Simulation summary

We ran GGA-PBEsol on Ti6CoPt (I4/mmm) and found that its lowest optical phonon frequency at Γ (imaginary shown as negative) is 95.29 cm^-1.